Q: What does DFT-HSE06 give for the ZrTi2V2N5(110) surface (I4/mmm, tetragonal) (4.2 Å film) (remark: doubtful)?
A: The work function φ is 2.49 eV.

Task: estimate the HSEsol+SOC result for a (0001)-cut slab of Ni2AgIn2 (about 10 Å thick (on the ordered crystal's own axes), with Al for the outermost In).
Answer: work function φ 4.51 eV

Q: What does DFT (LDA) give for a (110)-cut slab of MgNi2Ga (about 8 Å thick)?
A: The work function φ is 4.17 eV.

Q: What does HISS give for a (100)-cut slab of Mg2Ru2Sn (about 10 Å thick (on the ordered crystal's own axes), with Zn for the outermost Mg) (remark: doubtful: the cells may be in different spin or electronic states, so their differences needn't come from the stated change)?
A: The work function φ is 4.22 eV.

Q: What does DFT-r2SCAN give for the AgFeO2(001) surface (C2/c, monoclinic) (9.9 Å film) (remark: doubtful)?
A: The work function φ is 4.21 eV.

Q: What does DFT-PBEsol give for the Ruddlesden–Popper NaPrTiO4(100) surface (9.3 Å film)?
A: The work function φ is 2.43 eV.

Task: estimate the HISS result for the (010) surface of Sc3Ag2Ga4 (C2/m) (8.8 Å film).
Answer: work function φ 4.20 eV

Task: estimate the r²SCAN+rVV10 result for the CaCoNiGe2(100) surface (I-4m2, tetragonal) (4.0 Å film).
Answer: work function φ 3.99 eV